Simulation summary

When CrTi2O5 (space group P-1) is calculated with r2SCAN+U, the G-modulus is 93.0 GPa, the Young's modulus is 242 GPa, the lateral contraction ratio ν is 0.30, the theoretical density is 4.48 g/cm3, the inverse volume compressibility is 203 GPa and the A^U is 0.27.
When C8H10Cl2O4Pb2 (space group P21/c) is calculated with r2SCAN+rVV10, the G-modulus is 13.3 GPa, the Young's modulus is 34.1 GPa, the lateral contraction ratio ν is 0.28, the theoretical density is 3.85 g/cm3, the inverse volume compressibility is 22.9 GPa and the A^U is 1.0.
We ran r2SCAN on Pt12AlSn3 (space group P4/mmm) and found that its G-modulus is 74.1 GPa, its Young's modulus is 201 GPa, its lateral contraction ratio ν is 0.35, its theoretical density is 17.8 g/cm3, its inverse volume compressibility is 227 GPa and its A^U is 0.12.
When V2W2Cr (space group C2/m) is calculated with r2SCAN, the G-modulus is 89.8 GPa, the Young's modulus is 241 GPa, the lateral contraction ratio ν is 0.34, the theoretical density is 12.5 g/cm3, the inverse volume compressibility is 259 GPa and the A^U is 0.56.
When GaGeS3 (space group C2/m) is calculated with r2SCAN+rVV10, the G-modulus is 15.8 GPa, the Young's modulus is 39.3 GPa, the lateral contraction ratio ν is 0.25, the theoretical density is 3.65 g/cm3, the inverse volume compressibility is 20.0 GPa and the A^U is 3.8.
When CaYSi4 (space group I-4m2) is calculated with r2SCAN, the G-modulus is 40.8 GPa, the Young's modulus is 104 GPa, the lateral contraction ratio ν is 0.28, the theoretical density is 3.34 g/cm3, the inverse volume compressibility is 73.3 GPa and the A^U is 0.59.
We ran r2SCAN on BaNiGe2 (space group R-3m) and found that its G-modulus is 36.5 GPa, its Young's modulus is 93.7 GPa, its lateral contraction ratio ν is 0.28, its theoretical density is 6.43 g/cm3, its inverse volume compressibility is 71.5 GPa and its A^U is 1.9.
When Zr6PtIn (space group Pm-3) is calculated with r2SCAN, the G-modulus is 43.9 GPa, the Young's modulus is 117 GPa, the lateral contraction ratio ν is 0.33, the theoretical density is 8.40 g/cm3, the inverse volume compressibility is 117 GPa and the A^U is 0.68.
When K2ZrAs2S6 (space group P-3) is calculated with r2SCAN+rVV10, the G-modulus is 18.9 GPa, the Young's modulus is 48.2 GPa, the lateral contraction ratio ν is 0.28, the theoretical density is 3.04 g/cm3, the inverse volume compressibility is 33.4 GPa and the A^U is 0.71.
We ran r2SCAN on Pd5Zn2Si (space group Pbam) and found that its G-modulus is 57.0 GPa, its Young's modulus is 154 GPa, its lateral contraction ratio ν is 0.35, its theoretical density is 10.2 g/cm3, its inverse volume compressibility is 167 GPa and its A^U is 0.51.
When Hf2ZrC3 (space group P-3m1) is calculated with r2SCAN, the G-modulus is 187 GPa, the Young's modulus is 445 GPa, the lateral contraction ratio ν is 0.19, the theoretical density is 10.6 g/cm3, the inverse volume compressibility is 240 GPa and the A^U is 0.01.
We ran r2SCAN on Mg15In (space group P-6m2) and found that its G-modulus is 22.7 GPa, its Young's modulus is 57.4 GPa, its lateral contraction ratio ν is 0.27, its theoretical density is 2.21 g/cm3, its inverse volume compressibility is 40.9 GPa and its A^U is 0.10.
When Ca2NiCu3Ge4 (space group P-4m2) is calculated with r2SCAN, the G-modulus is 32.2 GPa, the Young's modulus is 86.4 GPa, the lateral contraction ratio ν is 0.34, the theoretical density is 6.05 g/cm3, the inverse volume compressibility is 89.9 GPa and the A^U is 0.19.
When Cu3SbS4 (space group P-43m) is calculated with r2SCAN, the G-modulus is 27.1 GPa, the Young's modulus is 72.8 GPa, the lateral contraction ratio ν is 0.34, the theoretical density is 4.72 g/cm3, the inverse volume compressibility is 77.4 GPa and the A^U is 0.73. In the lab, Cu3SbS4 (famatinite, I-42m) shows a density of 4.687 g/cm³ (299 K, X-ray density).
We ran r2SCAN on CrIr2Zn2 (space group I4/mmm) and found that its G-modulus is 86.8 GPa, its Young's modulus is 227 GPa, its lateral contraction ratio ν is 0.31, its theoretical density is 13.9 g/cm3, its inverse volume compressibility is 193 GPa and its A^U is 2.9.
When ZnMnIn4S8 (space group Cm) is calculated with r2SCAN+rVV10, the G-modulus is 19.6 GPa, the Young's modulus is 51.5 GPa, the lateral contraction ratio ν is 0.31, the theoretical density is 4.29 g/cm3, the inverse volume compressibility is 43.4 GPa and the A^U is 1.2.
We ran r2SCAN+rVV10 on Ag(NH3)CN (space group Pbcm) and found that its G-modulus is 7.4 GPa, its Young's modulus is 20.1 GPa, its lateral contraction ratio ν is 0.35, its theoretical density is 3.37 g/cm3, its inverse volume compressibility is 19.9 GPa and its A^U is 2.2.
We ran r2SCAN+U on Sr2FeO3 (space group Immm) and found that its G-modulus is 58.0 GPa, its Young's modulus is 147 GPa, its lateral contraction ratio ν is 0.27, its theoretical density is 5.15 g/cm3, its inverse volume compressibility is 101 GPa and its A^U is 0.42.
We ran r2SCAN on Ti4Sb2AsP (space group P-3m1) and found that its G-modulus is 71.1 GPa, its Young's modulus is 177 GPa, its lateral contraction ratio ν is 0.25, its theoretical density is 6.05 g/cm3, its inverse volume compressibility is 116 GPa and its A^U is 0.75.
When Eu3Pd4As4 (space group Pmmm) is calculated with r2SCAN, the G-modulus is 40.4 GPa, the Young's modulus is 105 GPa, the lateral contraction ratio ν is 0.30, the theoretical density is 8.58 g/cm3, the inverse volume compressibility is 87.4 GPa and the A^U is 0.15.
When SrCa2Ag2Sn2 (space group R-3m) is calculated with r2SCAN, the G-modulus is 26.7 GPa, the Young's modulus is 65.5 GPa, the lateral contraction ratio ν is 0.23, the theoretical density is 5.15 g/cm3, the inverse volume compressibility is 38.1 GPa and the A^U is 0.49.
When CaAg2SiSe4 (space group I222) is calculated with r2SCAN+rVV10, the G-modulus is 12.4 GPa, the Young's modulus is 34.1 GPa, the lateral contraction ratio ν is 0.37, the theoretical density is 5.23 g/cm3, the inverse volume compressibility is 41.0 GPa and the A^U is 0.95.
We ran r2SCAN on filled skutterudite LaCo4P12 and found that its G-modulus is 108 GPa, its Young's modulus is 262 GPa, its lateral contraction ratio ν is 0.22, its theoretical density is 5.22 g/cm3, its inverse volume compressibility is 153 GPa and its A^U is 0.02.
When Sr3Pd2Si4 (space group C2/m) is calculated with r2SCAN, the G-modulus is 39.5 GPa, the Young's modulus is 99.8 GPa, the lateral contraction ratio ν is 0.26, the theoretical density is 4.64 g/cm3, the inverse volume compressibility is 68.2 GPa and the A^U is 0.39.